Calculated properties

We ran r2SCAN+rVV10 shifted to the HSE06 gap on ZnInAlTe2Se2 (P1) and found that its theoretical absorption onset energy minus bandgap is 0.15 eV, its lowest photon energy with direct absorption coefficient α$_{dir}$ ≥ 10 μm⁻¹ is 2.82 eV, its linear absorption coefficient (direct transitions, 589 nm) is 0.00 per μm and its ideal PCE at 0.5 μm absorber thickness (direct transitions only) is 16.9 %.